formula; symmetry; case; theory; remark; result
tetragonal TaRu; -; +1.5% [001] uniaxial strain; HSE06; -; computed band gap 0.00 eV
monoclinic Hf2Fe7; C2/m; -; OFR2; -; net moment 1.54 μB per atom
rhombohedral Rb2CaSe2O8; R-3m; ε_biax = -1.5% in the (0001) plane; vdW-DF-C09; -; mean electron mass 0.49 electron masses
orthorhombic SrNiGa2; Cmcm; -; SevenNet-l3i5 (machine-learned potential); -; energy of formation -0.44 eV per atom
Pd2PtNiSi4; Amm2; -; r2SCAN; -; energy of formation -0.45 eV per atom
rhombohedral Pb3Hg2S4Te; R3m; 4 GPa; TM; -; density of states within about 0.2 eV of the Fermi level 0.070 states/eV per atom
tetragonal CoPtAg2Al4; P4mm; -; WC; -; computed band gap 0.00 eV
orthorhombic Fe3Co3Pt2; Fmmm; -; PBEsol; without LO-TO splitting; top optical phonon 293 cm⁻¹